ordered Sn0.25Ge0.25Si0.5O2 [P1], +3% biaxial strain in (001), no Poisson relaxation; r2SCAN; computed band gap: 3.65 eV